Simulation summary

crystal	space group	theory	mean bond length at the Zr site for 15-fold coordination [Å]
Zr4Pt4SiGe3	Pm	r²SCAN	3.094